Simulation summary

When a near-interface Si dangling bond with one Ge and two Si back-bonds at SiO<sub>2</sub>-covered Si<sub>0.75</sub>Ge<sub>0.25</sub>(110) strained to Si (at a depth of 0.9 Å in the Si<sub>0.75</sub>Ge<sub>0.25</sub> from interface 2) is calculated with HISS (remark: one site in one model; the same calculation in HSE06 failed its lab check on Si and SiC), the transition level above valence band of Si0.75Ge0.25 (+1/0) is 0.03 eV.